First-principles data

Compound	Case	Functional	Remark	Trap energy E_T − E_V for the +3/+1 transition, with respect to the a-ZrO2 valence band [eV]
an O vacancy with added H near the interface of amorphous ZrO2 on amorphous Al2O3	1.9 Å into the amorphous Al2O3 from interface 1	HSE06 hybrid DFT	one site in one model; the passivant doesn't stay bonded at the defect; includes a wider rearrangement of the stack; this method missed its lab check	3.59